r2SCAN+rVV10 run on free-standing HfO2 slab (parent phase: polar orthorhombic Pca21, orientation: (101), cation layers: 8), polar axis c, with 3 H2O taken up on each face per 36 Å² cell (remark: not checked against measurements; it may have no barrier to the lower form; only metastable) finished: effective coordination number in cation layer 1 (counted from the polarization's positive face) = 6.5, effective coordination number in cation layer 2 (counted from the polarization's positive face) = 6.6, effective coordination number in cation layer 3 (counted from the polarization's positive face) = 6.6, effective coordination number in cation layer 4 (counted from the polarization's positive face) = 6.6, effective coordination number in cation layer 5 (counted from the polarization's positive face) = 6.6, effective coordination number in cation layer 6 (counted from the polarization's positive face) = 6.5
r2SCAN+rVV10 run on a free-standing (011) film of 12 cation layers cut from polar orthorhombic (Pca21) ZrO2, polar axis c, with 3 H2O taken up on each face and 1 × (H⁺ taken off on the positive face and H⁺ added on the negative face) per 38 Å² cell (remark: not checked against measurements) finished: effective coordination number in cation layer 1 (counted from the polarization's positive face) = 6.3, effective coordination number in cation layer 2 (counted from the polarization's positive face) = 6.9, effective coordination number in cation layer 3 (counted from the polarization's positive face) = 6.8, effective coordination number in cation layer 4 (counted from the polarization's positive face) = 6.7, effective coordination number in cation layer 5 (counted from the polarization's positive face) = 6.8, effective coordination number in cation layer 6 (counted from the polarization's positive face) = 6.8
r2SCAN+rVV10 run on free-standing Hf0.5Zr0.5O2 slab (parent phase: polar orthorhombic Pca21, orientation: (101), cation layers: 8), polar axis c, Hf and Zr in alternate planes, 1×2 cell, with 3 × (F⁻ added on the positive face and O replaced by F on the negative face) per 74 Å² cell (remark: not checked against measurements) finished: effective coordination number in cation layer 1 (counted from the polarization's positive face) = 5.1, effective coordination number in cation layer 2 (counted from the polarization's positive face) = 6.6, effective coordination number in cation layer 3 (counted from the polarization's positive face) = 6.8, effective coordination number in cation layer 4 (counted from the polarization's positive face) = 6.8, effective coordination number in cation layer 5 (counted from the polarization's positive face) = 6.7, effective coordination number in cation layer 6 (counted from the polarization's positive face) = 6.6
r2SCAN+rVV10 run on freestanding (10-10)-oriented film of wurtzite AlN (P63mc, 6 cation layers thick), 2×1 cell, with 2 HF taken up on each face per 31 Å² cell (remark: not checked against measurements) finished: effective coordination number in cation layer 1 (counted from the surface, mean of both faces) = 3.9, effective coordination number in cation layer 2 (counted from the surface, mean of both faces) = 4.0, effective coordination number in cation layer 3 (counted from the surface, mean of both faces) = 4.0
r2SCAN+rVV10 run on a free-standing (10-10) film of 6 cation layers cut from wurtzite (P63mc) ZnO, 2×1 cell, with 2 × (O replaced by NH) on each face per 34 Å² cell (remark: not checked against measurements) finished: effective coordination number in cation layer 1 (counted from the surface, mean of both faces) = 3.4, effective coordination number in cation layer 2 (counted from the surface, mean of both faces) = 4.0, effective coordination number in cation layer 3 (counted from the surface, mean of both faces) = 4.0
r2SCAN+rVV10 run on free-standing α-Al2O3(01-12) thin film (corundum, R-3c, 8 cation layers), indexed on a 4.8 × 4.8 × 13.0 Å cell, at -2% biaxial strain, bare (remark: not checked against measurements) finished: effective coordination number in cation layer 1 (counted from the surface, mean of both faces) = 4.8, effective coordination number in cation layer 2 (counted from the surface, mean of both faces) = 5.9, effective coordination number in cation layer 3 (counted from the surface, mean of both faces) = 5.8, effective coordination number in cation layer 4 (counted from the surface, mean of both faces) = 5.7
r2SCAN+rVV10 run on free-standing α-Ga2O3(01-12) thin film (corundum, R-3c, 7 cation layers), indexed on a 5.0 × 5.0 × 13.4 Å cell, bare (remark: not checked against measurements) finished: effective coordination number in cation layer 1 (counted from the face with the higher vacuum level) = 3.7, effective coordination number in cation layer 2 (counted from the face with the higher vacuum level) = 5.6, effective coordination number in cation layer 3 (counted from the face with the higher vacuum level) = 5.7, effective coordination number in cation layer 4 (counted from the face with the higher vacuum level) = 5.7, effective coordination number in cation layer 5 (counted from the face with the higher vacuum level) = 5.7, effective coordination number in cation layer 6 (counted from the face with the higher vacuum level) = 5.7
r2SCAN+rVV10 run on a free-standing (001) film of 6 cation layers cut from anatase (I41/amd) TiO2, 2×2 cell, with 3 HCl taken up on each face per 57 Å² cell (remark: not checked against measurements; sensitive to the arrangement of H) finished: effective coordination number in cation layer 1 (counted from the face with the higher vacuum level) = 5.2, effective coordination number in cation layer 2 (counted from the face with the higher vacuum level) = 5.9, effective coordination number in cation layer 3 (counted from the face with the higher vacuum level) = 6.0, effective coordination number in cation layer 4 (counted from the face with the higher vacuum level) = 6.0, effective coordination number in cation layer 5 (counted from the face with the higher vacuum level) = 5.9, effective coordination number in cation layer 6 (counted from the face with the higher vacuum level) = 5.2